Computed values

Calculations on AlH2(iPr-amd) adsorbed on Al-terminated NiAl(100) (iPr-amd: N,N'-diisopropylacetamidinate) with rev-vdW-DF2 (remark: some starts fell apart, so it may be short-lived) yield a shortest Al_ads–Al_surf distance of 2.54 angstrom, a minimum bond length from adsorbed-species carbon to surface aluminum of 2.12 angstrom, a minimum bond length from adsorbed-species nitrogen to surface aluminum of 2.02 angstrom, a minimum bond length from adsorbed-species hydrogen to surface aluminum of 1.72 angstrom, a max. C-C bond length (adsorbate) of 1.54 angstrom and a longest C–N bond in the adsorbed species of 1.55 angstrom.